Simulation summary

formula & symmetry & case & method & remark & substitution energy E$_{sub}$ [eV] \\
\hline
SrGa4O7 & C2/c & Ti substituting for Ga (site 1 of 2), 1 in 8 & HSE06 & doubtful: it includes the strain energy of another functional's geometry & -2.47 \\
monoclinic Y$_5$S$_7$ & No. 12 & Se at the S position (site 2 of 4), 1 out of 21 & PBEsol & - & 0.58 \\
cubic NaPt$_3$O$_4$ & No. 223 & P at the O position, 1 out of 16 & PBEsol & - & 2.08 \\
hexagonal U$_2$Ni$_{12}$P$_7$ & No. 174 & Hf at the U position (18-fold site), 1 out of 4 & PBEsol & doubtful & -0.79 \\